Simulation summary

Q: What does DFT-LDA give for HfNbTa6Si8 [Amm2] (remark: doubtful: it includes the strain energy of another functional's geometry)?
A: The formation enthalpy is -0.33 eV atom⁻¹.

Task: estimate the DFT-LDA result for a (11-20)-oriented surface of L11 CuNi (6.2 Å thick layer).
Answer: calculated band gap Eg 0.00 eV

Q: What does DFT-LDA give for a (10-10)-oriented surface of N₃Nb₂ [P-3m1, No. 164] (10.4 Å thick layer) (remark: doubtful: it includes the strain energy of another functional's geometry)?
A: The surface formation energy is 2.58 J/m².

Q: What does revTPSS give for a Sn dopant on an In site in AsIn₄Sb₃ [P-43m, No. 215] (site fraction 1/16) (remark: doubtful: it includes the strain energy of another functional's geometry)?
A: The ΔE_sub is 0.33 eV.

Task: estimate the HSE06+D3(BJ) result for a two-dimensional (2D) nanosheet of diantimony trisulfide.
Answer: calculated maximum gap around the Fermi energy 1.826 eV and calculated E_LUMO − E_HOMO 1.826 eV

Q: What does DFT (PBE) give for a neutral Pt vacancy in PtNiSi [I-4m2] (24-atom cell)?
A: The average displacement of first-nearest-neighbor atoms away from the defect site is -0.114 angstrom and the displacement d_max of the most displaced host atom is 0.115 angstrom.

Q: What does r2SCAN meta-GGA give for a (100)-oriented surface of D022-Ga₃Ti [I4/mmm, No. 139] (3.7 Å thick layer)?
A: The workfunction is 4.16 eV.

Task: estimate the DFT (PBEsol) result for Sb substituting for Ti in TiOTe [P3m1] (1 in 9).
Answer: a 3.350 angstrom, cell parameter along the c axis 5.844 angstrom, avg. dopant–NN distance (3 neighbors) 2.560 angstrom and atomic volume change ΔΩ/Ω0 1.679 %

Task: estimate the GFN1-xTB (tight binding) result for SiC3 [Cc].
Answer: ΔE_mix vs. Ia-3 Si and Ia-3 C 223.4 meV atom⁻¹

Task: estimate the PBE+D3 result for SnGeO4 [Cmmm] (remark: doubtful: it includes the strain energy of another functional's geometry).
Answer: formation enthalpy -1.64 eV atom⁻¹

Q: What does r2SCAN meta-GGA give for Ge₂MnRe [P2₁, No. 4]?
A: The electronic DOS in a window of about ±0.2 eV centered on the Fermi energy is 0.523 states/eV per atom, the DOS spin polarization near EF is 1.87 % and the largest on-site spin moment is 2.980 μ_B.

Q: What does HSE06@PBE give for a (110)-oriented surface of HINaRb [P4mm, No. 99] (6.1 Å thick layer)?
A: The calculated band gap Eg is 4.15 eV.